DFT results

crystal & system & functional & remark & electron affinity χ [eV] \\
\hline
GeSe (germanium selenide) & 2D sheet & RPBE & doubtful: it relaxed to a cell whose proportions differ from the given one's by over 8% & 3.27 \\